Computed values

transition-state theory with Eckart tunneling on PBE0-D3(BJ)//ωB97X-D3(BJ) predicts that the gas-phase abstraction Zn(C2H5)2 + O → Zn(C2H4)(C2H5) + OH (remark: in ωB97M-V at 300 °C it's limited by collisions, so only an upper bound; overstated, as the saddle lies below the reactants; the pair may be trapped as a complex) has a log10 of the bimolecular rate constant in cm³/(molecule·s) at 100 °C (high-pressure limit) of -9.2, a log10 of the bimolecular rate constant in cm³/(molecule·s) at 200 °C (high-pressure limit) of -9.2, a log10 of the bimolecular rate constant in cm³/(molecule·s) at 300 °C (high-pressure limit) of -9.1 and a log10 of the bimolecular rate constant in cm³/(molecule·s) at 400 °C (high-pressure limit) of -9.1. transition-state theory with Eckart tunneling on ωB97M-V//ωB97X-D3(BJ) gives AlH2(C2H5) + SiH4 → AlH3 + SiH3CH2CH3 (gas-phase ligand exchange) (remark: not checked against measurements) a log10 of the bimolecular rate constant in cm³/(molecule·s) at 100 °C (high-pressure limit) of -26.8, a log10 of the bimolecular rate constant in cm³/(molecule·s) at 200 °C (high-pressure limit) of -24.1, a log10 of the bimolecular rate constant in cm³/(molecule·s) at 300 °C (high-pressure limit) of -22.2 and a log10 of the bimolecular rate constant in cm³/(molecule·s) at 400 °C (high-pressure limit) of -20.9. transition-state theory with Eckart tunneling on r2SCAN-D4//ωB97X-D3(BJ) gives the vapor-phase conversion of ScBr3 to Sc(CH3C(O)O)Br2 by protonolysis with CH3C(O)OH (byproduct HBr) (remark: the same calculation in ωB97M-V missed its lab check on rates; in ωB97M-V at 300 °C it's limited by collisions, so only an upper bound; overstated, as the saddle lies below the reactants) a log10 of the bimolecular rate constant in cm³/(molecule·s) at 100 °C (high-pressure limit) of -9.5, a log10 of the bimolecular rate constant in cm³/(molecule·s) at 200 °C (high-pressure limit) of -9.5, a log10 of the bimolecular rate constant in cm³/(molecule·s) at 300 °C (high-pressure limit) of -9.4 and a log10 of the bimolecular rate constant in cm³/(molecule·s) at 400 °C (high-pressure limit) of -9.4. transition-state theory with Eckart tunneling on PW6B95-D3(BJ)//ωB97X-D3(BJ) gives WCl5 + GeH4 → WHCl4 + GeH3Cl (gas-phase ligand exchange) (remark: not checked against measurements; strong spin-orbit coupling is left out) a log10 of the bimolecular rate constant in cm³/(molecule·s) at 100 °C (high-pressure limit) of -22.8, a log10 of the bimolecular rate constant in cm³/(molecule·s) at 200 °C (high-pressure limit) of -20.8, a log10 of the bimolecular rate constant in cm³/(molecule·s) at 300 °C (high-pressure limit) of -19.4 and a log10 of the bimolecular rate constant in cm³/(molecule·s) at 400 °C (high-pressure limit) of -18.4. transition-state theory with Eckart tunneling on PW6B95-D3(BJ)//ωB97X-D3(BJ) gives the gas-phase formation of WOCl4 and HF from WOCl3F and HCl by protonolysis (remark: the same calculation in ωB97M-V missed its lab check on rates) a log10 of the bimolecular rate constant in cm³/(molecule·s) at 100 °C (high-pressure limit) of -20.6, a log10 of the bimolecular rate constant in cm³/(molecule·s) at 200 °C (high-pressure limit) of -19.1, a log10 of the bimolecular rate constant in cm³/(molecule·s) at 300 °C (high-pressure limit) of -18.2 and a log10 of the bimolecular rate constant in cm³/(molecule·s) at 400 °C (high-pressure limit) of -17.5. transition-state theory with Eckart tunneling on r2SCAN-D4//ωB97X-D3(BJ) predicts that the gas-phase formation of RuO(OOH)F3 and HF from RuOF4 and H2O2 by protonolysis (remark: the same calculation in ωB97M-V missed its lab check on rates) has a log10 of the bimolecular rate constant in cm³/(molecule·s) at 100 °C (high-pressure limit) of -11.5, a log10 of the bimolecular rate constant in cm³/(molecule·s) at 200 °C (high-pressure limit) of -12.0, a log10 of the bimolecular rate constant in cm³/(molecule·s) at 300 °C (high-pressure limit) of -12.4 and a log10 of the bimolecular rate constant in cm³/(molecule·s) at 400 °C (high-pressure limit) of -12.6. transition-state theory with Eckart tunneling on r2SCAN-D4//ωB97X-D3(BJ) gives the gas-phase formation of Ta(CH3O)(OH)4 and CH3OH from Ta(CH3O)2(OH)3 and H2O by protonolysis (remark: the same calculation in ωB97M-V missed its lab check on rates; overstated, as the saddle lies below the reactants) a log10 of the bimolecular rate constant in cm³/(molecule·s) at 100 °C (high-pressure limit) of -12.5, a log10 of the bimolecular rate constant in cm³/(molecule·s) at 200 °C (high-pressure limit) of -12.8, a log10 of the bimolecular rate constant in cm³/(molecule·s) at 300 °C (high-pressure limit) of -12.9 and a log10 of the bimolecular rate constant in cm³/(molecule·s) at 400 °C (high-pressure limit) of -12.9. transition-state theory with Eckart tunneling on CCSD(T)//ωB97X-D3(BJ) gives the gas-phase formation of TiF2I2 and HI from TiFI3 and HF by protonolysis (remark: the same calculation in ωB97M-V missed its lab check on rates; its basis overbinds saddles with such heavy atoms, so the barrier is probably too low) a log10 of the bimolecular rate constant in cm³/(molecule·s) at 100 °C (high-pressure limit) of -18.8, a log10 of the bimolecular rate constant in cm³/(molecule·s) at 200 °C (high-pressure limit) of -17.5, a log10 of the bimolecular rate constant in cm³/(molecule·s) at 300 °C (high-pressure limit) of -16.6 and a log10 of the bimolecular rate constant in cm³/(molecule·s) at 400 °C (high-pressure limit) of -15.9.